DFT results

r2SCAN (on a learned potential's structure, mesh ang: 32) gives a Σ = 13 (320) CSL boundary in molybdenum (second configuration) containing an impurity atom of carbon in interstice 1 a per-defect segregation energy of -2.16 eV.

r²SCAN gives the Sb_Ge defect with 5 Ti, 1 Ge and 1 Si neighbours in amorphous Ti$_{0.50}$(Si,Ge)0.50 at its contact with the Si$_{0.5}$Ge$_{0.5}$ substrate (site 6, wide sample 4) a volume expansion caused by the dopant of 4.71 Å^3, a remaining energy difference once the dopant is removed of -0.00049 eV and an absolute residual volume change after dopant removal of 0.086 Å^3.

r²SCAN gives a Σ27(115) grain boundary in Co with Si for its tight atom a per-defect segregation energy of -0.27 eV, a GB energy of 0.79 J m⁻² and a GB excess volume of 0.736 angstrom.

PET-MAD (a learned potential) predicts that the (0001) twist boundary (Σ7 CSL) of Ru decorated with O in interstitial position 1 and S on the large-volume host site has a per-defect segregation energy of -1.31 eV, a GB energy of 0.15 J m⁻² and a GB excess volume of 0.478 angstrom.